DFT results

crystal & system & method & remark & overall reaction energy per atom removed [eV] \\
\hline
five-coordinate site of α-AlF$_3$(01-12) & reaction Al* + 3 F* + 3 CH3SH(g) → Al vacancy + Al(SCH3)3(g) + 3 HF(g) at a top Al atom (originally bonded to 5 F), 1.92 nm² surface cell & r2SCAN+rVV10 & this method missed its lab check on which materials etch & 7.96 \\
β-ZrF$_4$(100) with one additional formula unit of ZrF$_4$ & reaction Zr* + 4 F* + SiH4(g) → ZrHF3(g) + SiH3F(g) at the added Zr atom (originally bonded to 6 F), 1.54 nm² surface cell & HSE06-D3(BJ)//r2SCAN+rVV10 & r2SCAN+rVV10 missed its lab check on which materials etch & 2.70 \\